{"compound": "TiMnFePt", "space_group": "F-43m, No. 216", "system": "ε_biax = +2.25% in the (001) plane", "method": "DFT (PBEsol)", "μ_orb of the most magnetic element [Bohr magnetons]": 0.023, "strain energy [meV per atom]": 7.110, "avg. in-plane stress (+ = tension) [GPa]": 4.292}
{"compound": "TiMnCoGa", "space_group": "F-43m", "system": "-2.4% biaxial strain in the (001) plane", "method": "DFT-LDA", "μ_orb of the most magnetic element [Bohr magnetons]": 0.047, "strain energy [meV per atom]": 14.61, "avg. in-plane stress (+ = tension) [GPa]": -7.848}
{"compound": "TiOsFeAl", "space_group": "F-43m, No. 216", "system": "ε_biax = +3.6% in the (001) plane", "method": "DFT-LDA", "μ_orb of the most magnetic element [Bohr magnetons]": 0.053, "strain energy [meV per atom]": 35.51, "avg. in-plane stress (+ = tension) [GPa]": 12.15}
{"compound": "MnFe2Si", "space_group": "Fm-3m", "system": "-1% biaxial strain in the (001) plane", "method": "DFT-LDA", "μ_orb of the most magnetic element [Bohr magnetons]": 0.015, "strain energy [meV per atom]": 0.384, "avg. in-plane stress (+ = tension) [GPa]": -1.097}